Relaxed structures from a DFT study of interstitial Cu at the Al core of the 30° Shockley partial in AlSb (F-43m)

They can include metastable forms and reference structures, such as a clean host or a free molecule. Learned potentials proposed many of the starting structures, and made any amorphous part.

The defect in the dipole's cell (Al288CuSb288, charge -1), relaxed in r2SCAN:
577
Lattice="23.3494 -21.4254 1.0394 22.1577 21.4254 -0.9375 0 0 17.4789" pbc="T T T"
Sb 13.61 10.248 -0.413
Al 16.154 11.12 -0.273
Al 31.297 11.152 -0.323
Sb 16.192 13.803 -0.251
Sb 18.724 6.68 -0.222
Sb 26.305 6.674 -0.18
Al 21.251 7.563 -0.182
Al 28.817 7.566 -0.235
Sb 21.23 10.239 -0.194
Sb 28.791 10.235 -0.236
Al 23.755 11.129 -0.184
Al 18.731 14.691 -0.161
Al 26.287 14.704 -0.172
Al 26.37 4.003 -0.125
Sb 23.765 13.804 -0.143
Sb 18.797 17.368 -0.068
Sb 26.323 17.377 -0.086
Al 16.512 0.435 0.026
Al 21.336 18.281 -0.033
Sb 14.042 -0.473 0.055
Al 29.232 -3.118 0.224
Al 14.105 -3.149 0.272
Sb 34.455 -3.901 0.4
Al 11.684 -6.817 0.503
Al 34.433 -6.609 0.499
Sb 11.67 -4.19 0.506
Sb 9.142 -7.622 0.654
Al 6.68 -3.126 0.797
Al 37.031 -3.099 0.896
Sb 6.764 -0.442 1.011
Al 4.299 0.466 1.059
Sb 44.879 -0.464 1.178
Al 42.396 0.451 1.233
Sb 4.615 3.136 1.328
Sb 37.221 -0.445 1.368
Al 7.191 3.992 1.414
Sb 7.242 6.683 1.499
Al 37.573 4.06 1.626
Sb 37.612 6.721 1.661
Al 9.793 7.542 1.687
Al 12.342 11.167 1.748
Sb 12.426 3.055 1.811
Al 32.582 7.619 1.805
Sb 32.569 10.275 1.835
Sb 35.084 3.152 1.883
Al 14.948 3.987 1.937
Sb 14.904 6.674 1.855
Sb 30.086 6.685 1.942
Al 17.439 7.56 1.949
Sb 17.429 10.241 1.927
Al 30.133 4.013 2.002
Sb 22.522 6.673 2.011
Al 25.04 7.562 2.005
Sb 25.013 10.234 1.997
Al 19.963 11.127 1.988
Al 27.531 11.124 1.957
Sb 19.983 13.805 2.029
Sb 27.527 13.791 1.997
Sb 32.654 -0.434 2.086
Sb 20.069 3.112 2.054
Sb 27.635 3.11 2.066
Al 22.586 4 2.072
Al 22.513 14.7 2.052
Sb 22.565 17.376 2.146
Al 25.094 18.287 2.123
Sb 10.368 -0.659 2.182
Sb 17.739 -0.455 2.247
Sb 25.291 -0.46 2.213
Al 12.752 0.406 2.217
Al 20.234 0.442 2.216
Al 27.795 0.439 2.174
Sb 20.406 -18.296 2.396
Al 22.929 -17.389 2.363
Sb 22.994 -14.714 2.443
Al 22.983 -6.691 2.441
Sb 22.918 -4.018 2.365
Al 17.863 -3.127 2.383
Al 25.434 -3.13 2.37
Al 17.969 -13.815 2.507
Al 25.525 -13.823 2.455
Sb 17.972 -11.145 2.531
Sb 25.546 -11.146 2.48
Al 20.49 -10.253 2.481
Al 28.079 -10.263 2.528
Sb 20.465 -7.581 2.458
Sb 28.065 -7.585 2.492
Al 15.418 -6.703 2.532
Sb 15.366 -4.033 2.462
Sb 30.511 -4.016 2.453
Al 33.009 -3.055 2.46
Al 30.594 -6.69 2.562
Al 35.03 0.548 2.598
Sb 33.165 -11.177 2.677
Al 12.94 -10.296 2.666
Sb 12.927 -7.643 2.691
Sb 35.729 -7.549 2.705
Al 10.402 -3.237 2.671
Al 7.883 -6.742 2.859
Sb 7.892 -4.087 2.939
Al 38.285 -6.727 2.969
Sb 38.348 -4.047 3.048
Al 40.908 -3.149 3.167
Sb 3.067 -0.455 3.236
Al 8.184 0.42 3.178
Al 0.585 0.46 3.301
Sb 41.164 -0.478 3.405
Al 38.693 0.434 3.48
Sb 8.49 3.08 3.597
Sb 38.833 3.118 3.748
Al 11.07 3.904 3.93
Sb 11.071 6.616 3.901
Al 36.368 7.609 3.864
Al 33.826 4.183 3.99
Sb 33.827 6.816 3.997
Al 13.603 7.549 4.015
Sb 13.611 10.252 3.958
Al 31.31 11.142 4.043
Sb 18.722 6.675 4.149
Al 28.823 7.576 4.131
Sb 28.795 10.243 4.131
Al 16.153 11.128 4.102
Sb 16.182 13.815 4.136
Sb 16.255 3.106 4.159
Sb 31.393 3.118 4.183
Al 18.78 3.998 4.22
Al 26.369 4.003 4.245
Sb 26.311 6.675 4.188
Al 21.249 7.56 4.189
Sb 21.231 10.237 4.175
Al 23.756 11.129 4.186
Sb 23.769 13.804 4.226
Al 18.724 14.697 4.218
Al 26.292 14.703 4.197
Cu 35.479 -1.373 4.286
Al 31.496 0.431 4.335
Sb 23.862 3.109 4.267
Sb 18.779 17.375 4.323
Sb 26.336 17.378 4.282
Al 21.321 18.284 4.346
Sb 21.521 -0.455 4.402
Sb 29.007 -0.457 4.408
Al 16.445 0.435 4.409
Al 24.02 0.438 4.386
Sb 24.168 -18.287 4.543
Al 21.644 -3.126 4.538
Sb 13.951 -0.476 4.464
Al 19.176 -17.386 4.6
Al 26.713 -17.386 4.558
Sb 26.789 -14.705 4.641
Al 21.741 -13.818 4.636
Sb 24.256 -7.58 4.635
Al 19.201 -6.691 4.643
Sb 19.138 -4.02 4.569
Sb 26.717 -4.023 4.58
Al 14.096 -3.146 4.645
Al 29.235 -3.119 4.62
Sb 19.221 -14.712 4.675
Al 29.335 -13.824 4.712
Sb 21.752 -11.143 4.663
Sb 29.37 -11.131 4.725
Al 16.716 -10.253 4.725
Al 24.277 -10.255 4.661
Sb 16.691 -7.586 4.707
Al 26.783 -6.697 4.663
Sb 34.431 -3.809 4.723
Sb 14.211 -11.164 4.829
Al 31.913 -10.236 4.837
Sb 31.932 -7.519 4.775
Al 34.485 -6.602 4.847
Al 11.655 -6.732 4.874
Sb 11.616 -4.07 4.879
Sb 9.141 -7.623 5.022
Al 6.704 -3.144 5.164
Al 37.158 -3.089 5.242
Sb 6.864 -0.464 5.334
Al 4.379 0.457 5.407
Al 35.115 0.713 5.434
Sb 44.826 -0.459 5.573
Al 42.336 0.458 5.645
Sb 37.549 -0.423 5.75
Sb 4.63 3.131 5.693
Al 7.2 3.994 5.771
Sb 7.247 6.684 5.862
Al 37.63 4.075 5.952
Sb 37.631 6.733 6.027
Sb 35.111 3.268 6.107
Al 9.797 7.543 6.053
Al 12.338 11.182 6.11
Sb 12.405 3.052 6.182
Sb 14.899 6.666 6.226
Al 32.575 7.628 6.214
Sb 32.567 10.282 6.222
Al 14.938 3.977 6.31
Sb 30.08 6.692 6.313
Al 17.434 7.555 6.319
Sb 17.428 10.237 6.295
Al 27.531 11.122 6.328
Sb 20.074 3.113 6.423
Sb 27.627 3.112 6.439
Al 22.59 4 6.443
Al 30.122 4.023 6.352
Sb 22.524 6.673 6.379
Al 25.043 7.561 6.373
Sb 25.013 10.233 6.366
Al 19.962 11.123 6.357
Sb 19.986 13.801 6.397
Sb 27.525 13.789 6.369
Al 22.516 14.699 6.419
Sb 32.901 -0.38 6.516
Sb 22.572 17.374 6.51
Al 25.1 18.289 6.487
Sb 17.758 -0.457 6.587
Sb 25.26 -0.463 6.598
Al 12.643 0.402 6.627
Al 20.249 0.443 6.568
Al 27.752 0.441 6.577
Al 22.921 -17.388 6.74
Sb 22.915 -4.019 6.738
Al 17.866 -3.128 6.745
Al 25.43 -3.132 6.745
Sb 20.392 -18.291 6.778
Sb 22.992 -14.711 6.815
Al 25.524 -13.817 6.826
Sb 25.551 -11.138 6.849
Sb 20.465 -7.577 6.832
Al 22.983 -6.691 6.814
Sb 15.37 -4.036 6.825
Sb 30.575 -3.985 6.834
Al 17.983 -13.803 6.874
Sb 17.977 -11.135 6.902
Al 28.086 -10.253 6.899
Al 20.494 -10.248 6.853
Sb 28.083 -7.571 6.86
Al 15.422 -6.705 6.896
Al 30.616 -6.669 6.941
Al 33.096 -3.028 6.903
Sb 33.166 -11.175 7.046
Al 12.939 -10.295 7.021
Sb 12.929 -7.642 7.022
Sb 35.71 -7.528 7.095
Al 10.392 -3.243 7.127
Al 7.881 -6.747 7.23
Al 38.262 -6.695 7.349
Sb 7.882 -4.093 7.325
Sb 38.305 -4.005 7.481
Sb 10.418 -0.65 7.55
Al 40.878 -3.13 7.556
Sb 3.098 -0.453 7.571
Al 8.05 0.444 7.582
Al 0.615 0.459 7.645
Sb 41.076 -0.456 7.833
Sb 8.466 3.092 7.971
Al 38.599 0.498 8.066
Sb 38.788 3.166 8.154
Al 36.366 7.605 8.233
Al 11.061 3.898 8.306
Sb 11.065 6.612 8.273
Sb 13.606 10.256 8.322
Al 33.852 4.044 8.366
Sb 33.855 6.715 8.354
Al 13.597 7.552 8.381
Al 31.298 11.151 8.417
Sb 16.263 3.105 8.527
Sb 31.37 3.145 8.542
Sb 18.725 6.679 8.518
Al 28.818 7.567 8.508
Sb 21.231 10.239 8.546
Sb 28.792 10.236 8.503
Al 16.149 11.13 8.465
Sb 16.181 13.816 8.496
Sb 23.862 3.108 8.641
Al 18.783 4.003 8.587
Al 26.37 4.004 8.622
Sb 26.305 6.675 8.561
Al 21.252 7.563 8.558
Al 23.756 11.129 8.556
Sb 23.765 13.804 8.597
Al 18.725 14.695 8.581
Al 26.287 14.704 8.568
Sb 29.064 -0.452 8.747
Al 31.554 0.489 8.662
Sb 18.79 17.371 8.68
Sb 26.324 17.377 8.654
Al 21.331 18.281 8.71
Sb 14.041 -0.473 8.793
Sb 21.496 -0.455 8.78
Al 16.511 0.435 8.764
Al 23.996 0.436 8.768
Sb 24.174 -18.288 8.91
Al 26.718 -17.391 8.922
Sb 19.129 -4.018 8.941
Sb 26.73 -4.017 8.945
Al 21.637 -3.126 8.91
Al 19.156 -17.384 8.984
Sb 19.217 -14.709 9.05
Sb 26.786 -14.711 9.007
Al 21.739 -13.818 9.008
Sb 21.755 -11.142 9.033
Al 24.28 -10.253 9.031
Sb 24.263 -7.578 9.003
Al 19.193 -6.69 9.015
Al 26.79 -6.692 9.031
Al 14.105 -3.149 9.01
Al 29.254 -3.117 8.988
Al 29.332 -13.839 9.081
Sb 29.359 -11.149 9.095
Al 16.709 -10.256 9.096
Sb 16.682 -7.587 9.08
Sb 34.456 -3.904 9.149
Sb 14.198 -11.159 9.197
Al 31.898 -10.258 9.209
Sb 31.907 -7.559 9.152
Al 11.684 -6.817 9.241
Sb 11.67 -4.19 9.244
Al 34.435 -6.611 9.254
Sb 9.143 -7.623 9.393
Al 6.681 -3.127 9.538
Al 37.013 -3.062 9.66
Sb 6.765 -0.443 9.75
Al 4.3 0.465 9.798
Sb 44.881 -0.465 9.924
Al 42.4 0.453 9.994
Sb 37.178 -0.409 10.134
Sb 4.614 3.134 10.069
Al 7.191 3.989 10.153
Sb 7.241 6.679 10.238
Al 37.574 4.09 10.376
Sb 37.622 6.744 10.406
Al 9.792 7.539 10.426
Sb 12.425 3.054 10.55
Al 32.585 7.616 10.55
Al 12.339 11.169 10.487
Sb 35.069 3.26 10.563
Sb 14.902 6.676 10.591
Sb 32.571 10.273 10.574
Al 14.947 3.989 10.674
Sb 30.088 6.687 10.683
Al 17.437 7.563 10.686
Al 25.041 7.563 10.746
Sb 17.426 10.244 10.663
Sb 25.014 10.234 10.737
Al 19.96 11.127 10.727
Al 27.532 11.125 10.697
Sb 27.529 13.792 10.736
Sb 20.069 3.113 10.793
Sb 27.641 3.112 10.808
Al 22.585 4 10.812
Al 30.142 4.017 10.755
Sb 22.522 6.674 10.75
Sb 19.981 13.805 10.768
Al 22.511 14.699 10.791
Sb 10.366 -0.659 10.904
Sb 32.729 -0.449 10.869
Al 27.788 0.44 10.923
Sb 22.564 17.375 10.886
Al 25.093 18.286 10.863
Sb 17.737 -0.454 10.985
Sb 25.286 -0.459 10.953
Al 12.749 0.405 10.956
Al 20.231 0.442 10.954
Sb 20.399 -18.294 11.145
Al 22.924 -17.388 11.106
Sb 22.92 -4.017 11.104
Al 17.861 -3.126 11.121
Al 25.438 -3.129 11.111
Sb 22.993 -14.713 11.184
Al 17.976 -13.801 11.25
Al 25.524 -13.823 11.195
Sb 25.546 -11.145 11.219
Al 20.494 -10.247 11.221
Sb 20.468 -7.576 11.198
Sb 28.067 -7.583 11.233
Al 22.986 -6.689 11.18
Sb 15.365 -4.032 11.201
Sb 30.553 -4.011 11.211
Sb 17.978 -11.134 11.271
Al 28.079 -10.263 11.268
Al 15.418 -6.702 11.271
Al 30.598 -6.69 11.312
Al 33.074 -3.075 11.265
Sb 33.163 -11.183 11.417
Al 12.94 -10.294 11.406
Sb 12.927 -7.641 11.43
Al 10.402 -3.234 11.408
Al 35.038 0.727 11.373
Sb 35.711 -7.555 11.466
Al 7.886 -6.745 11.6
Al 38.262 -6.706 11.711
Sb 7.894 -4.089 11.679
Sb 38.323 -4.026 11.807
Al 40.888 -3.146 11.912
Al 8.188 0.418 11.916
Sb 3.07 -0.457 11.977
Al 0.588 0.457 12.044
Sb 41.141 -0.477 12.15
Al 38.651 0.4 12.264
Sb 8.491 3.078 12.336
Sb 38.8 3.098 12.501
Sb 11.07 6.614 12.64
Al 36.365 7.617 12.609
Al 11.07 3.903 12.669
Sb 33.827 6.816 12.745
Sb 13.608 10.249 12.697
Al 33.858 4.182 12.762
Al 13.602 7.548 12.754
Al 16.149 11.13 12.837
Al 31.316 11.133 12.789
Sb 16.253 3.107 12.898
Sb 31.416 3.111 12.92
Sb 18.72 6.676 12.886
Sb 26.314 6.676 12.928
Al 21.248 7.561 12.927
Al 28.826 7.579 12.873
Sb 21.23 10.237 12.913
Sb 28.797 10.245 12.872
Al 23.755 11.129 12.924
Sb 16.176 13.815 12.868
Al 26.292 14.703 12.937
Sb 23.864 3.11 13.007
Al 18.778 3.998 12.958
Al 26.372 4.004 12.986
Sb 23.769 13.804 12.964
Al 18.717 14.696 12.955
Sb 26.338 17.378 13.021
Sb 21.516 -0.454 13.14
Sb 29.006 -0.46 13.144
Al 16.442 0.436 13.148
Al 24.013 0.439 13.124
Al 31.501 0.416 13.072
Sb 18.776 17.373 13.058
Al 21.317 18.281 13.084
Sb 13.948 -0.475 13.204
Sb 24.164 -18.29 13.284
Al 19.145 -17.398 13.345
Al 26.709 -17.392 13.298
Sb 19.136 -4.019 13.308
Sb 26.72 -4.025 13.318
Al 21.642 -3.125 13.276
Sb 19.215 -14.72 13.416
Sb 26.782 -14.712 13.381
Al 21.735 -13.823 13.377
Sb 21.75 -11.147 13.403
Al 24.275 -10.258 13.401
Sb 16.691 -7.583 13.447
Sb 24.255 -7.582 13.375
Al 19.201 -6.689 13.382
Al 26.781 -6.699 13.402
Al 14.095 -3.145 13.385
Al 29.241 -3.121 13.359
Al 29.327 -13.835 13.452
Sb 29.357 -11.147 13.465
Al 16.717 -10.249 13.466
Sb 31.911 -7.56 13.519
Sb 34.473 -3.907 13.508
Sb 14.212 -11.157 13.57
Al 31.898 -10.259 13.578
Al 11.654 -6.73 13.614
Al 34.442 -6.615 13.614
Sb 11.614 -4.067 13.619
Sb 9.144 -7.629 13.764
Al 6.705 -3.145 13.902
Al 37.057 -3.108 13.993
Al 35.101 0.718 13.984
Sb 6.869 -0.465 14.073
Al 4.383 0.455 14.147
Sb 44.823 -0.462 14.311
Al 42.329 0.447 14.383
Sb 4.63 3.129 14.431
Sb 37.409 -0.483 14.46
Al 7.2 3.992 14.51
Sb 7.245 6.68 14.601
Al 37.6 4.079 14.702
Sb 37.63 6.736 14.767
Al 9.796 7.537 14.794
Sb 12.404 3.05 14.922
Sb 35.111 3.228 14.889
Al 12.338 11.169 14.857
Sb 14.898 6.665 14.966
Al 32.586 7.61 14.97
Sb 17.428 10.235 15.03
Sb 32.571 10.269 14.971
Al 14.937 3.976 15.05
Al 30.135 4.023 15.08
Sb 22.523 6.674 15.118
Sb 30.083 6.692 15.052
Al 17.433 7.554 15.057
Al 25.042 7.562 15.111
Sb 25.013 10.233 15.105
Al 19.962 11.122 15.095
Al 27.531 11.122 15.068
Sb 19.987 13.799 15.132
Sb 27.526 13.789 15.109
Sb 32.941 -0.39 15.211
Sb 20.072 3.114 15.162
Sb 27.635 3.113 15.176
Al 22.589 4 15.181
Al 22.516 14.698 15.157
Sb 22.573 17.373 15.246
Al 25.1 18.288 15.225
Sb 17.756 -0.456 15.326
Sb 25.252 -0.463 15.333
Al 20.247 0.443 15.308
Al 27.741 0.441 15.303
Al 12.639 0.4 15.369
Sb 20.383 -18.299 15.516
Al 22.911 -17.392 15.479
Sb 22.91 -4.02 15.475
Al 17.865 -3.128 15.484
Al 25.423 -3.132 15.477
Sb 22.988 -14.715 15.555
Al 17.979 -13.802 15.614
Al 25.519 -13.821 15.566
Sb 17.977 -11.135 15.642
Sb 25.546 -11.142 15.589
Al 28.081 -10.258 15.638
Al 20.493 -10.249 15.592
Sb 20.464 -7.578 15.571
Sb 28.076 -7.575 15.601
Al 15.421 -6.705 15.636
Al 22.981 -6.692 15.552
Sb 15.369 -4.036 15.565
Sb 30.576 -3.99 15.571
Al 33.105 -3.04 15.611
Al 30.608 -6.674 15.674
Sb 33.164 -11.185 15.786
Al 12.938 -10.294 15.763
Sb 12.928 -7.642 15.763
Sb 35.708 -7.554 15.836
Al 10.393 -3.24 15.869
Al 7.882 -6.748 15.969
Al 38.259 -6.71 16.088
Sb 7.883 -4.093 16.065
Sb 38.309 -4.029 16.194
Al 40.87 -3.14 16.291
Sb 10.421 -0.65 16.313
Sb 3.1 -0.454 16.31
Al 8.051 0.443 16.322
Al 0.617 0.457 16.38
Sb 41.055 -0.463 16.563
Al 38.559 0.471 16.682
Sb 8.466 3.091 16.711
Sb 38.78 3.141 16.882
Al 11.061 3.897 17.047
Sb 11.065 6.611 17.014
Al 36.361 7.6 16.971
Al 33.879 3.996 17.134
Sb 33.863 6.679 17.119
Al 13.598 7.546 17.125
Al 31.544 0.492 17.315
Sb 16.263 3.105 17.267
Sb 31.374 3.147 17.276
Al 18.782 4.003 17.327
Sb 23.862 3.107 17.378
Sb 21.495 -0.456 17.52
Sb 29.056 -0.453 17.467
Al 23.996 0.436 17.507
Sb 24.175 -18.29 17.644
Al 21.636 -3.127 17.649
Al 19.145 -17.394 17.72
Al 26.718 -17.392 17.659
Sb 26.786 -14.712 17.746
Al 21.733 -13.823 17.748
Sb 24.258 -7.581 17.743
Sb 19.128 -4.02 17.68
Sb 26.714 -4.02 17.678
Sb 19.211 -14.718 17.787
Al 29.332 -13.839 17.819
Sb 29.359 -11.15 17.834
Sb 21.752 -11.147 17.773
Al 16.707 -10.259 17.835
Al 24.276 -10.257 17.771
Sb 16.681 -7.59 17.82
Al 19.192 -6.691 17.754
Al 26.784 -6.695 17.768
Sb 14.196 -11.163 17.938
Al 31.897 -10.259 17.944
Sb 31.906 -7.56 17.886
